## Cs2Ra2SnTe [P21/m]
HSE06 results
theoretical minimum direct energy gap: 0.44 eV

## Cl1 In3 Te4 [No. 8]
r²SCAN, of the electrons alone, at long wavelengths results
refractive index: 2.693
Δn: 0.172

## Cd3 P8 Si6 [No. 212]
r2SCAN results
high-frequency relative permittivity: 9.73

## SmO2H [R-3m]
r2SCAN results
theoretical density: 5.79 g cm⁻³
formation energy ΔE_cp relative to the most competing phases: 157 meV/atom

## r-BS
r²SCAN+rVV10 results
theoretical density: 2.59 g cm⁻³
formation energy ΔE_cp relative to the most competing phases: -47 meV/atom
cohesive energy E_c: 5.18 eV per atom

## C1 Sb3 Zr5 [No. 193]
PBEsol results
fully quasi-harmonic average linear thermal expansivity at 300 K using the PBEsol functional: 9.7 10⁻⁶/K
PBEsol percentage of the other modes' thermal expansion cancelled at 300 K by phonons that stiffen on expansion: 0.0 %

## Fe1 Li3 Mo1 O5 [No. 2]
r²SCAN+U results
theoretical density: 4.53 g cm⁻³
formation energy ΔE_cp relative to the most competing phases: 18 meV/atom

## SrSnP2S6 [P21]
r²SCAN+rVV10 results
atomic volume: 23 Å3/atom

## Al1 Li5 Mg1 Sn1 [No. 160]
r2SCAN results
lowest of the three principal plasma energies: 5.53 eV
solar absorptivity of a planar surface: 38 %
plasmonic FOM (−Re ε/Im ε) at 800 nm: 2.24
R at 800 nm: 76 %
visible light transmittance of a film 10 nm thick: 49 %
reflectance contrast between polarisations at 800 nm: 9 points

## ordered Cd0.5Zn0.5Te [No. 160]
r²SCAN, of the electrons alone, at long wavelengths results
Δn: 0.020
refractive index: 2.783

## O8 Ta1 Y1 Zr2 [No. 121]
r2SCAN results
theoretical density: 6.81 g cm⁻³
formation energy ΔE_cp relative to the most competing phases: 41 meV/atom
cohesive energy E_c: 7.46 eV per atom

## Hf1 S3 Sr1 [No. 62]
r²SCAN+rVV10 results
average effective mass of the heavier carrier: 0.59 m0

## Al1 Ge2 Y2 [No. 127]
PBEsol, at 300 K with vibrations results
PBEsol volume at 300 K including vibrational effects: 20.83 Å3/atom

## rock-salt YSb [Fm-3m]
r2SCAN results
ΔH_f: -1.4 eV per atom
measured: formation enthalpy -50 kcal/mol (NaCl type)

## As1 Mg1 Pd1 [No. 216]
r2SCAN results
lowest of the three principal plasma energies: 5.93 eV
solar absorptivity of a planar surface: 40 %
plasmonic FOM (−Re ε/Im ε) at 633 nm: 1.47
R at 633 nm: 62 %
visible light transmittance of a film 10 nm thick: 78 %

## CuZnPS4 [I-4], temperature: 300, doping: 19
a constant relaxation time in r²SCAN results
n-type Seebeck coefficient S (10¹⁹ cm⁻³, 300 K, CRTA): -436 uV/K
thermoelectric power from the band structure alone for 10¹⁹ holes/cm³ at 300 K: 385 uV/K